BaSrCaMgSi2O8 in P3m1, -3% uniaxial strain along [0001]
functional: PBE
remark: doubtful
hole eff. mass (directional harmonic avg.): 2.801 mₑ

Li3VO4 in Pmn21, at 12 GPa
functional: PBE
remark: doubtful
hole eff. mass (directional harmonic avg.): 1.924 mₑ

rhombohedral Ga₂InN₅Sc₂ in R3̄m
functional: optB88-vdW
hole eff. mass (directional harmonic avg.): 0.718 mₑ

Na2FeO3 in Cmc21, -0.5% biaxial strain in the (001) plane
functional: PBEsol
remark: doubtful: the gap is so narrow that the bands may be inverted
hole eff. mass (directional harmonic avg.): 1.908 mₑ

tetragonal Ge₃Hf₂O₉Zr in P4/mmm
functional: LDA
hole eff. mass (directional harmonic avg.): 1.605 mₑ

InYAl4N6 in P3m1
functional: PBEsol
hole eff. mass (directional harmonic avg.): 0.780 mₑ

monoclinic MgTe₄Zn₃ in Pm
functional: PBE
hole eff. mass (directional harmonic avg.): 0.243 mₑ

rhombohedral I₆Mg₂Pb in R3m
functional: LDA
hole eff. mass (directional harmonic avg.): 1.194 mₑ

orthorhombic O₃PbZr in Amm2, -0.8% isotropic strain within the (001) plane
functional: r²SCAN
hole eff. mass (directional harmonic avg.): 0.601 mₑ
E_strain: 1.758 meV/atom
average in-plane stress (σ_xx + σ_yy)/2 (tensile > 0): -2.208 GPa

CdI₂, atomically thin sheet
functional: rSCAN
hole eff. mass (directional harmonic avg.): 0.755 mₑ

rhombohedral LiNaNbO₆Ta in R3
functional: PBEsol
hole eff. mass (directional harmonic avg.): 2.599 mₑ

orthorhombic Ge₃Si₂Sn in Imm2
functional: GLLB-SC
hole eff. mass (directional harmonic avg.): 0.113 mₑ

dreyerite (BiO₄V), under uniaxial strain of +2.4% in the [110] direction, other dimensions fixed
functional: GLLB-SC
hole eff. mass (directional harmonic avg.): 0.992 mₑ

tetragonal FH₂La in P4/mmm
functional: optB88-vdW
hole eff. mass (directional harmonic avg.): 0.710 mₑ

monoclinic O₆Si₂Sn in C2, pressurized to 16 GPa
functional: AM05
remark: doubtful
hole eff. mass (directional harmonic avg.): 1.786 mₑ

rhombohedral AlGa₃O₈Zn₂ in R3̄m, +1.5% biaxial (0001) strain at constant perpendicular cell length
functional: PBEsol
remark: doubtful
hole eff. mass (directional harmonic avg.): 1.462 mₑ